| formula | symmetry | system | functional | electron affinity [eV] | expt. |
|---|---|---|---|---|---|
| BaTiO₃ (barium titanate) | No. 12 | (001) facet, 12.1 Å film | r²SCAN | 2.5 | BaTiO3 (P4mm): electron affinity = 3.82 eV |